Simulation summary

Task: estimate the r2SCAN ΔSCF on r2SCAN+rVV10 geometries result for a C atom (in C4H12NO3Si; bonded to 2 H, O and N) of the adsorbed product of the step O-SiMe2(NMe2)* + O3 → O-SiMe2(NMeCH2-OOOH)* (earlier: SiMe2(NMe2)2 binds at O-H and loses NMe2 as HNMe2) on hydroxylated α-cristobalite SiO$_2$(101) (single silanols, 4.9 OH/nm²) (surface coverage 0.61 nm⁻²) (remark: not checked against measurements; the product may have lower forms).
Answer: core-level C 1s binding-energy shift (relative to C bonded to 3 H and N in gaseous SiMe2(NMe2)2) 2.33 eV, initial-state part of the C 1s shift (relative to C bonded to 3 H and N in gaseous SiMe2(NMe2)2) 3.07 eV and final-state (screening) part of the C 1s shift (relative to C bonded to 3 H and N in gaseous SiMe2(NMe2)2) -0.74 eV

Q: What does PBEsol ΔSCF on r2SCAN+rVV10 geometries give for a C atom (bonded to 2 O and C) of intact adsorbed acetic acid on bare Ge(100), with buckled dimers (p(2×2)) (coverage 0.78 per nm²) (remark: not checked against measurements; less sure, as electrons probably drifted into a level that the hole pulls down)?
A: The core-level C 1s binding-energy shift (relative to C bonded to 2 O and C in gaseous AcOH) is -2.03 eV.

Q: What does RPBE ΔSCF on r2SCAN+rVV10 geometries give for a C atom (in C8H13Pt; bonded to 3 H and Pt) of the adsorbed product of the step Pt(MeCp)Me3 → Pt(MeCp)Me2* + Me* on pristine Mo(110) (surface coverage 0.89 nm⁻²) (remark: not checked against measurements; the product may have lower forms; a charge-transfer final state, so the main line may lie higher)?
A: The core-level C 1s binding-energy shift (relative to C bonded to 3 H and Pt in gaseous Pt(MeCp)Me3, after adding the adsorbate-free surface's work function) is -1.34 eV.

Task: estimate the PBEsol ΔSCF on r2SCAN+rVV10 geometries result for a C atom (in C6H15O3Si; bonded to 2 H, O and C; C-O 1.44 Å, C-C 1.52 Å) of the adsorbed product of the step O-H* + Si(OEt)4 → O-Si(OEt)3* + EtOH on amorphous InGaZnO$_4$ with 6.9 OH groups/nm² (surface coverage 0.86 nm⁻²) (remark: not checked against measurements; one small patch, and a learned potential made the glass; the surface is metastable, as it has a lower form; the product may have lower forms).
Answer: core-level C 1s binding-energy shift (relative to C bonded to 2 H, O and C in gaseous Si(OEt)4) -1.00 eV

Q: What does RPBE ΔSCF on r2SCAN+rVV10 geometries give for a C atom (bonded to H and 2 C, and to Ru of the surface; one of 2 alike) of intact adsorbed Mo(C6H6)2 on bare Ru(0001) (coverage 0.99 per nm²) (remark: not checked against measurements; partly dissociated, with a bond stretched by over 18%; at best metastable, as a reacted form is lower)?
A: The core-level C 1s binding-energy shift (relative to C bonded to H, 2 C and Mo in gaseous Mo(C6H6)2, after adding the adsorbate-free surface's work function) is -0.61 eV.

Q: What does r2SCAN ΔSCF on r2SCAN+rVV10 geometries give for a C atom (bonded to 3 H and N; one of 8 alike) of intact adsorbed Sn(NMe2)4 on NiAl(110) (clean surface) (surface coverage 1.08 nm⁻²) (remark: not checked against measurements; partly dissociated, with a bond stretched by over 18%)?
A: The core-level C 1s binding-energy shift (relative to C bonded to 3 H and N in gaseous Sn(NMe2)4, after adding the adsorbate-free surface's work function) is -0.96 eV, the initial-state part of the C 1s shift (relative to C bonded to 3 H and N in gaseous Sn(NMe2)4, after adding the adsorbate-free surface's work function) is 1.28 eV and the final-state (screening) part of the C 1s shift (relative to C bonded to 3 H and N in gaseous Sn(NMe2)4, after adding the adsorbate-free surface's work function) is -2.24 eV.

Task: estimate the PBEsol ΔSCF on r2SCAN+rVV10 geometries result for a C atom (in a molecule with no bond to the surface; bonded to 2 H, O and C) of intact adsorbed EtOH on hydroxylated α-Al2O3(0001), with 15.3 bridging OH per nm² (coverage 0.73 per nm²) (remark: not checked against measurements).
Answer: core-level C 1s binding-energy shift (relative to C bonded to 2 H, O and C in gaseous EtOH) -1.16 eV

Q: What does PBEsol ΔSCF on r2SCAN+rVV10 geometries give for a C atom (in C5H13AlO; bonded to H, O and 2 C) of reacted AlMe2(OiPr) (inserted into a surface Si-Si bond) on silicon (100) surface in the 2×1 reconstruction with one hydrogen atom bonded to each dimer atom (surface coverage 0.85 nm⁻²) (remark: not checked against measurements; other products may be lower; less sure, as electrons probably drifted into a level that the hole pulls down)?
A: The core-level C 1s binding-energy shift (relative to C bonded to H, O and 2 C in gaseous AlMe2(OiPr)) is -0.20 eV.

Q: What does RPBE ΔSCF on r2SCAN+rVV10 geometries give for a C atom (in C6H14NSi; bonded to H, N and 2 C; one of 2 alike) of reacted SiH3(NiPr2) (split into C6H14NSi (on Rh) and 3 × H (on Rh)) on pristine Rh(111) (surface coverage 1.01 nm⁻²) (remark: not checked against measurements; other products may be lower; the hole is probably overscreened in this small cell; a charge-transfer final state, so the main line may lie higher)?
A: The core-level C 1s binding-energy shift (relative to C bonded to H, N and 2 C in gaseous SiH3(NiPr2), after adding the adsorbate-free surface's work function) is -0.40 eV.

Task: estimate the RPBE ΔSCF on r2SCAN+rVV10 geometries result for a C atom (bonded to O and 2 C, and to Ir of the surface; C-O 1.39 Å, C-C 1.49 to 1.53 Å, C-surface Ir 2.15 Å) of intact adsorbed hexafluoroacetylacetone (enol) on pristine Ir(111) (surface coverage 0.98 nm⁻²) (remark: not checked against measurements).
Answer: core-level C 1s binding-energy shift (relative to C bonded to O and 2 C in gaseous Hhfac, 1.23, 1.43 and 1.54 Å from its heavy neighbours, after adding the adsorbate-free surface's work function) -3.37 eV

Q: What does PBEsol ΔSCF on r2SCAN+rVV10 geometries give for a C atom (in C2H6In; bonded to 3 H and In; one of 2 alike) of the adsorbed product of the step N-H* + InMe3 → N-InMe2* + CH4 on β-Si3N4(0001) with 6.0 NH2 and 6.0 NH per nm² (coverage 0.67 per nm²) (remark: not checked against measurements; the product may have lower forms)?
A: The core-level C 1s binding-energy shift (relative to C bonded to 3 H and In in gaseous InMe3) is -2.03 eV.

Task: estimate the PBEsol ΔSCF on r2SCAN+rVV10 geometries result for a C atom (bonded to 3 H and C; one of 2 alike) of intact adsorbed ZnEt2 on RuAl(110) (clean surface) (surface coverage 1.00 nm⁻²) (remark: not checked against measurements; at best metastable, as a reacted form is lower).
Answer: core-level C 1s binding-energy shift (relative to C bonded to 3 H and C in gaseous ZnEt2, after adding the adsorbate-free surface's work function) -1.24 eV

Task: estimate the PBEsol ΔSCF on r2SCAN geometries result for C substituting for O adjacent to F substituting for O (C$_\text{O}$–F$_\text{O}$) in HfZrO$_4$ (hafnium zirconium oxide) (#7) (polar orthorhombic phase, Hf and Zr in alternate (001) planes, charge -1, on the O site with 2 Hf at 2.12 to 2.24 Å and 2 Zr at 2.15 to 2.26 Å and the O site with 2 Zr at 2.03 to 2.16 Å and 1 Hf at 2.13 Å, atom: C with 2 Zr at 2.10 to 2.15 Å, 2 Hf at 2.11 to 2.15 Å, 1 F at 2.59 Å and 2 O at 2.64 to 2.66 Å, part of the defect) (remark: such values missed their lab check).
Answer: core-level C 1s binding-energy shift (relative to C on O's site at charge -2) 0.23 eV

Task: estimate the RPBE ΔSCF on r2SCAN+rVV10 geometries result for a C atom (in C2H5S; bonded to 2 H, C and S) of reacted EtSH (split into C2H5S (on Ta) and H (on Ta)) on pristine Ta(110) (surface coverage 0.81 nm⁻²) (remark: not checked against measurements; other products may be lower).
Answer: core-level C 1s binding-energy shift (relative to C bonded to 2 H, C and S in gaseous EtSH, after adding the adsorbate-free surface's work function) -1.78 eV

Task: estimate the RPBE ΔSCF on r2SCAN+rVV10 geometries result for a C atom (in C10H9Ru; bonded to H, 2 C and Ru; one of 9 alike) of reacted RuCp2 (split into C10H9Ru (on Co) and H (on Co)) on pristine Co(0001) (surface coverage 1.19 nm⁻²) (remark: not checked against measurements; other products may be lower; the hole is probably overscreened in this small cell; a charge-transfer final state, so the main line may lie higher).
Answer: core-level C 1s binding-energy shift (relative to C bonded to H, 2 C and Ru in gaseous RuCp2, after adding the adsorbate-free surface's work function) -0.23 eV

Task: estimate the RPBE ΔSCF on r2SCAN+rVV10 geometries result for a C atom (bonded to O and Mo, and to Ti of the surface) of intact adsorbed Mo(CO)6 on TiN(100) (clean surface) (surface coverage 0.86 nm⁻²) (remark: not checked against measurements).
Answer: core-level C 1s binding-energy shift (relative to C bonded to O and Mo in gaseous hexacarbonylmolybdenum, after adding the adsorbate-free surface's work function) -5.88 eV

Task: estimate the RPBE ΔSCF on r2SCAN+rVV10 geometries result for a C atom (bonded to N and 3 C; C-N 1.49 Å, C-C 1.53 Å) of intact adsorbed SiH2(NHtBu)2 on bare CoSi2(111), ending in a Si-Co-Si trilayer (coverage 0.91 per nm²) (remark: not checked against measurements; at best metastable, as a reacted form is lower; the hole is probably overscreened in this small cell).
Answer: core-level C 1s binding-energy shift (relative to C bonded to N and 3 C in gaseous SiH2(NHtBu)2, after adding the adsorbate-free surface's work function) 0.02 eV

Q: What does r2SCAN ΔSCF on r2SCAN+rVV10 geometries give for a C atom (bonded to 3 H and In) of intact adsorbed InMe3 on AlN(10$\bar{1}$0) (clean surface) (surface coverage 1.08 nm⁻²) (remark: not checked against measurements; partly dissociated, with a bond stretched by over 18%; at best metastable, as a reacted form is lower)?
A: The core-level C 1s binding-energy shift (relative to C bonded to 3 H and In in gaseous InMe3) is -0.20 eV, the initial-state part of the C 1s shift (relative to C bonded to 3 H and In in gaseous InMe3) is 1.01 eV and the final-state (screening) part of the C 1s shift (relative to C bonded to 3 H and In in gaseous InMe3) is -1.21 eV.

Q: What does PBEsol ΔSCF on r2SCAN+rVV10 geometries give for a C atom (bonded to 2 O and C) of intact adsorbed acetic acid on amorphous HfO$_2$ with 6.7 OH groups/nm² (surface coverage 0.84 nm⁻²) (remark: not checked against measurements; one small patch, and a learned potential made the glass; less sure, as electrons probably drifted into a level that the hole pulls down)?
A: The core-level C 1s binding-energy shift (relative to C bonded to 2 O and C in gaseous AcOH) is -1.44 eV.

Q: What does PBEsol ΔSCF on HSE06 geometries give for a C atom (bonded to 1 H at 1.11 Å and 3 Si at 1.90 to 1.97 Å; bonded to the added H; 3.8 Å into the 4H-SiC from the interface at the Si face (0001) of 4H-SiC) at interstitial H (charge +1; 4.5 Å into the 4H-SiC from the interface at the Si face (0001) of 4H-SiC) in a stack of nitrided SiO2 on the polar faces of 4H-SiC (remark: atoms' shifts narrowly missed their lab check; one small model of the interface)?
A: The core-level C 1s binding-energy shift (relative to the same atom without the defect) is 1.45 eV, the initial-state part of the C 1s shift (relative to the same atom without the defect) is 1.48 eV and the final-state (screening) part of the C 1s shift (relative to the same atom without the defect) is -0.03 eV.

Task: estimate the r2SCAN ΔSCF on r2SCAN+rVV10 geometries result for a C atom (bonded to 2 H, N and C; one of 2 alike) of intact adsorbed HNEt2 on bare (010) surface of NiSi (space group Pnma, b < a and b < c) (surface coverage 0.89 nm⁻²) (remark: not checked against measurements; the thin slab distorts; the surface is metastable, as it has a lower form).
Answer: core-level C 1s binding-energy shift (relative to C bonded to 2 H, N and C in gaseous HNEt2, after adding the adsorbate-free surface's work function) -0.23 eV, initial-state part of the C 1s shift (relative to C bonded to 2 H, N and C in gaseous HNEt2, after adding the adsorbate-free surface's work function) 2.00 eV and final-state (screening) part of the C 1s shift (relative to C bonded to 2 H, N and C in gaseous HNEt2, after adding the adsorbate-free surface's work function) -2.23 eV

Q: What does HSE06 ΔSCF on r2SCAN+rVV10 geometries give for a C atom (in C2H6N; bonded to 3 H and N; C-N 1.44 Å) of reacted Zr(NMe2)4 (split into C6H18N3Zr (on O and Zr) and C2H6N (on Zr)) on clean monoclinic ZrO$_2$($\bar{1}$11) slab (surface coverage 0.75 nm⁻²) (remark: not checked against measurements; other products may be lower)?
A: The core-level C 1s binding-energy shift (relative to C bonded to 3 H and N in gaseous Zr(NMe2)4) is -0.77 eV.

Q: What does PBEsol ΔSCF on r2SCAN+rVV10 geometries give for a C atom (bonded to 3 H and C) of intact adsorbed EtSH on distorted cubic TaN(100) without adsorbates (surface coverage 0.65 nm⁻²) (remark: not checked against measurements; the thin slab distorts; the surface is metastable, as it has a lower form; the slab is probably too thin, so it may be 0.4 eV off; a charge-transfer final state, so the main line may lie higher)?
A: The core-level C 1s binding-energy shift (relative to C bonded to 3 H and C in gaseous EtSH, after adding the adsorbate-free surface's work function) is -0.96 eV.

Q: What does HSE06 ΔSCF on r2SCAN+rVV10 geometries give for a C atom (bonded to 2 H, O and C) of intact adsorbed EtOH on InP(110) (clean surface) (surface coverage 0.68 nm⁻²) (remark: not checked against measurements)?
A: The core-level C 1s binding-energy shift (relative to C bonded to 2 H, O and C in gaseous EtOH) is -0.55 eV.

Q: What does r2SCAN ΔSCF on r2SCAN+rVV10 geometries give for a C atom (bonded to H, 2 C and Co, and to Ti of the surface; C-C 1.43 Å, C-Co 2.16 Å, C-surface Ti 2.33 Å) of intact adsorbed CoCp2 on bare (001) surface of C54-TiSi$_2$ (surface coverage 0.64 nm⁻²) (remark: not checked against measurements; the thin slab distorts; the surface is metastable, as it has a lower form; partly dissociated, with a bond stretched by over 18%)?
A: The core-level C 1s binding-energy shift (relative to C bonded to 4 H in gaseous CH4, after adding the adsorbate-free surface's work function) is -2.47 eV, the initial-state part of the C 1s shift (relative to C bonded to 4 H in gaseous CH4, after adding the adsorbate-free surface's work function) is 1.46 eV and the final-state (screening) part of the C 1s shift (relative to C bonded to 4 H in gaseous CH4, after adding the adsorbate-free surface's work function) is -3.93 eV.